Simulation summary

formula; symmetry; theory; remark; harmonic mean of the directional hole effective masses [mₑ]
HfTiSe4; Pc; DFT-LDA; doubtful: the gap is so narrow that the bands may be inverted; 0.815